First-principles data

Compound, Case, Method, Remark, Effective coordination number of O, Mean bond length of O [Å]
polar orthorhombic (Pca21) Hf0.5Zr0.5O2 with Ce on 6.25% of the cation sites, "clamped to the polar phase's (111) plane at -2% biaxial strain, in its own lowest orientation, one quasi-random Hf15Zr15Ce2O64 cell", r2SCAN+rVV10, -, 3.4, 2.132
"tetragonal (P42/nmc) phase of Hf0.5Zr0.5O2 doped with Nd on 18.8% of cation sites, with 4.69% of the O sites vacant for charge compensation", "zero stress, one Hf13Zr13Nd6O61 special quasirandom structure (SQS)", r2SCAN+rVV10, "the tetragonal cell is distorted, and is tetragonal only on average; nearer to cubic than to tetragonal", 3.4, 2.168
monoclinic P21/c Hf0.5Zr0.5O2 with 18.8% cation-site In doping and 4.69% of O sites vacant for charge compensation, "zero stress, one Hf13Zr13In6O61 special quasirandom structure (SQS)", r2SCAN+rVV10, -, 3.4, 2.133
"monoclinic (P21/c) HfO2 with Al on 6.25% of the cation sites, Y on 6.25% of the cation sites and compensating vacancies on 3.12% of the O sites", "stress-free, one quasi-random Hf28Al2Y2O62 cell", r2SCAN+rVV10, -, 3.3, 2.107
antipolar orthorhombic (Pbca) Hf0.5Zr0.5O2 with Al on 6.25% of the cation sites and compensating vacancies on 1.56% of the O sites, "clamped to the polar phase's (111) plane at -1% biaxial strain, in its own lowest orientation, one quasi-random Hf15Zr15Al2O63 cell", r2SCAN+rVV10, -, 3.4, 2.113
tetragonal (P42/nmc) Hf0.75Zr0.25O2 with Sc on 6.25% of the cation sites and compensating vacancies on 1.56% of the O sites, "stress-free, one quasi-random Hf23Zr7Sc2O63 cell", r2SCAN+rVV10, -, 3.4, 2.145
"Al-Ta co-doped m-HfO2 (P21/c), 3.12 cat% Al and 3.12 cat% Ta", "zero stress, one Hf30AlTaO64 special quasirandom structure (SQS)", r2SCAN+rVV10, -, 3.4, 2.116
monoclinic P21/c Hf0.5Zr0.5O2 with 6.25% cation-site Sc doping and 1.56% of O sites vacant for charge compensation, "zero stress, one Hf15Zr15Sc2O63 special quasirandom structure (SQS)", r2SCAN+rVV10, -, 3.4, 2.132
monoclinic (P21/c) ZrO2 with Ba on 3.12% of the cation sites and Ta on 6.25% of the cation sites, "stress-free, one quasi-random Zr29Ta2BaO64 cell", r2SCAN+rVV10, -, 3.3, 2.137
polar Pca2₁ Hf0.5Zr0.5O2 containing Ca on 3.12% of cation sites together with compensating O-site vacancies on 1.56% of O sites, "(111) layer biaxially strained by +1%, one Zr16Hf15CaO63 quasirandom cell, no configurational averaging", r2SCAN+rVV10, -, 3.4, 2.143
"P21/c-phase Hf0.5Zr0.5O2 doped with magnesium (3.12% of cations), with oxygen vacancies on 1.56% of oxygen sites for charge compensation and on another 3.12% without compensation", "zero stress, one Zr16Hf15MgO61 special quasirandom structure (SQS)", r2SCAN+rVV10, -, 3.4, 2.130
P21/c monoclinic HfO2 with 12.5% Gd and 6.25% Si cation-site substitution and 3.12% compensating O-site vacancies, "zero stress, one Hf26Gd4Si2O62 special quasirandom structure (SQS)", r2SCAN+rVV10, -, 3.0, 2.065